TiO₂ in the anatase structure, (001)-oriented film under -2% biaxial strain, space group I41/amd
functional: DD-PBE0 on r2SCAN+rVV10 geometries
remark: not checked against measurements
calculated band gap: 3.72 eV

one additional O atom incorporated in an amorphous Ru₇₀Ta₃₀ matrix, average over simulation cells, zero-point energy not included
functional: r²SCAN
remark: not checked against measurements; for H in metallic glasses such barriers are mostly above the measured ones; a learned potential made the glass
activation energy of permeation (per atom, from triplet O2 gas): -0.79 eV

Pd [Fm-3m, #225], S–vacancy complex, exposed to H₂S and H₂ at 1 bar each, equilibrium vacancy population, compound formation suppressed
functional: r2SCAN+rVV10 on rescaled r2SCAN geometries
remark: not checked against measurements; run without spin, though r2SCAN would give the crystal moments; beyond the dilute limit, so only a formal value
log10 of the solubility in S atoms per host atom (100 °C): -1.9
log10 of the solubility in S atoms per host atom (400 °C): -1.6
log10 of the solubility in S atoms per host atom (800 °C): -1.3

free-standing ZrO₂ slab (parent phase: monoclinic P21/c, orientation: (111), cation layers: 3), 4 H₂O adsorbed on each surface per 49 Å² cell
functional: r2SCAN+rVV10
remark: not checked against measurements
effective coordination number in cation layer 1 (counted from the surface, mean of both faces): 6.6
effective coordination number in cation layer 2 (counted from the surface, mean of both faces): 6.6

tetragonal P42/nmc phase of ZrO₂ with 6.25% Si on cation sites, the dopants filling neighbouring cation planes one after another, planes normal to the polar phase's b axis, no applied stress or strain, modeled with a Zr₃₀Si₂O₆₄ cell
functional: PBEsol
remark: not checked against measurements
mean optical permittivity: 5.48

the first intermediate in the aqueous cleavage of the Si-N bond of Si(NHSiH3)2(NH2)-NHSiH3 (a cluster model of silicon nitride) by F⁻, 3 further explicit waters, etchant at 1 mol/L, associative path; at this point: adduct
functional: ωB97M-V/SMD//B3LYP-D4
Si-N Wiberg bond order (bond to the leaving group): 0.69
intrinsic atomic orbital charge on the central Si: 1.72 e
intrinsic atomic orbital charge on the leaving N: -1.15 e
Si-F Wiberg bond order (new bond): 0.36

Ag [Fm-3m, #225], Ni on a lattice site (Ni_Ag)
functional: PBEsol + defect scattering theory
residual resistivity in the dilute limit: 0.625 μΩ cm per at.%

oxygen vacancy in amorphous In–Ga–Zn–O (In:Ga:Zn = 10:1:1), mean across sites
functional: r²SCAN
remark: a learned potential made the glass; not checked against measurements
lowest single-hop barrier (charge +2, the vacancy moves): 0.46 eV